Computed values

We ran DFT-HSE06 on Mg2CdO3 [P-3m1] and found that its calculated band gap E_g is 3.64 eV.
We ran DFT-r2SCAN on Cu2Ga2GeO6 [No. 12] (at 9 GPa) and found that its calculated band gap E_g is 1.44 eV.
When Sn2GeSi [No. 187] is calculated with HSE12s, the calculated band gap E_g is 0.43 eV.
We ran DFT-HSE06 on Zr3Te [No. 223] (in the unit cell of Ti3Te) and found that its calculated band gap E_g is 0.00 eV.